DFT results

compound & space group & system & method & maximum first-shell bond length around aluminum [Å] & avg. transverse strain ε_T [%] \\
\hline
CuAl & P1̄, No. 2 & [001] axis strained uniaxially by -2% & DFT-r2SCAN & 3.064 & 0.570 \\